Compound  Symmetry  Case  Functional  Remark  Result  observed
MoRu7  Fmm2  -  r2SCAN  -  a-axis lattice constant 5.439 Å; lattice parameter b 8.583 Å; c-axis length 9.408 Å; density 12.15 g/cm³; mean nearest-neighbour distance 2.651 Å  -
Al2Ni3PdZr2  P3m1  -  r2SCAN  -  a-axis lattice constant 4.123 Å; c-axis length 8.232 Å; density 7.111 g/cm³; mean nearest-neighbour distance 2.516 Å  -
AlCrNiTi  F-43m  -  r2SCAN  -  a-axis lattice constant 6.073 Å; density 5.502 g/cm³; mean nearest-neighbour distance 2.630 Å; minimum distance from Ni to its nearest neighbors 2.630 Å; longest Ni–neighbour distance in the first coordination sphere 2.630 Å  -
Rb2CaCl2Br2  I4/mmm  -  r2SCAN  -  a-axis lattice constant 5.331 Å; c-axis length 17.39 Å; density 2.969 g/cm³; mean nearest-neighbour distance 2.938 Å; average distance d_avg from Rb to the 9 nearest atoms 3.663 Å  -
VMn2Ga  I4/mmm  -  r2SCAN  doubtful  a-axis lattice constant 4.276 Å; c-axis length 6.061 Å; density 6.908 g/cm³; mean nearest-neighbour distance 2.620 Å; average distance d_avg from Ga to the 8 nearest atoms 2.621 Å  -
Al6HfRu3Ti2  Imm2  -  r2SCAN  -  a-axis lattice constant 4.360 Å; lattice parameter b 13.08 Å; c-axis length 6.214 Å; density 6.931 g/cm³; mean nearest-neighbour distance 2.638 Å  -
Ba4P2O  Cmce  -0.5% biaxial strain in the (001) plane  r2SCAN  -  a-axis lattice constant 7.134 Å; lattice parameter b 16.55 Å; c-axis length 7.531 Å; density 4.687 g/cm³; mean nearest-neighbour distance 2.874 Å; minimum distance from O to its nearest neighbors 2.611 Å  -
Cd2SeTe2Zn  Imm2  -  r2SCAN  -  a-axis lattice constant 4.409 Å; lattice parameter b 4.444 Å; c-axis length 18.83 Å; density 5.621 g/cm³; mean nearest-neighbour distance 2.671 Å  -
InNTi2  C2/m  -  r2SCAN  -  a-axis lattice constant 5.317 Å; lattice parameter b 3.070 Å; c-axis length 7.253 Å; density 6.496 g/cm³; mean nearest-neighbour distance 2.316 Å; average distance d_avg from In to the 12 nearest atoms 3.028 Å  InNTi2 (P63/mmc): density 6.54 g/cm³ (theoretical density from lattice parameters)
F6HgPt  R-3  -  r2SCAN  -  a-axis lattice constant 5.127 Å; c-axis length 14.90 Å; density 7.485 g/cm³; mean nearest-neighbour distance 1.989 Å  a = 5.13, c = 14.81 Å (LiSbF6 type, powder), density 7.55 g/cm³ (LiSbF6 type, powder)
Cl2Sn  C2/m  -  r2SCAN+rVV10  -  a-axis lattice constant 12.28 Å; lattice parameter b 4.167 Å; c-axis length 9.517 Å; density 3.882 g/cm³; mean nearest-neighbour distance 2.735 Å; interaxial angle β in the conventional cell 91.65 deg  Cl2Sn (Pnma): density 3.951 g/cm³
AlAs4In4P  Imm2  uniaxially strained by +2% along [100]  HSE06  -  a-axis lattice constant 4.309 Å; lattice parameter b 4.224 Å; c-axis length 29.62 Å; density 5.033 g/cm³; mean nearest-neighbour distance 2.574 Å; minimum distance from As to its nearest neighbors 2.496 Å  -